DFT results

Q: What does LDA give for antipolar orthorhombic (Pbca) ZrO2 with Y on 6.25% of the cation sites and compensating vacancies on 1.56% of the O sites (clamped to the polar phase's (001) plane at -1% biaxial strain, in its own lowest orientation, one quasi-random Zr30Y2O63 cell) (remark: not checked against measurements)?
A: The total energy relative to the ferroelectric orthorhombic (Pca2_1) film is -12.0 meV per formula unit.

Task: estimate the HSE result for amorphous gallium zinc oxide (1:5 Ga:Zn) with one O replaced by N (remark: a learned potential made the glass; not checked against measurements, and a related check on crystals missed; a single hole may be bound too weakly).
Answer: site-to-site variation (standard deviation) of the +1/0 defect level 0.53 eV, site-to-site variation (standard deviation) of the 0/-1 defect level 0.31 eV, site-to-site standard deviation of the charge transition level ε(+1/0) relative to the VBM 0.55 eV and site-to-site standard deviation of the charge transition level ε(0/-1) relative to the VBM 0.32 eV